Simulation summary

Crystal	Case	Theory	Remark	Forward barrier from the adsorbed state [eV]	Saddle-point energy relative to the reactant asymptote [eV]	Back-reaction barrier from the surface-bound products [eV]
SiO₂(101) (α-cristobalite, 4.9 single silanols/nm²)	reaction O-InEt2* + H2O → O-InEt(OH)* + C2H6 (co-reactant's ligand exchange; following O-H* + InEt3 → O-InEt2* + C2H6; the grafted In is bonded to one O and one OH of the surface), 1.63 nm² cell	rev-vdW-DF2//r2SCAN+rVV10	r2SCAN+rVV10 missed its lab check on barriers	1.03	0.36	0.99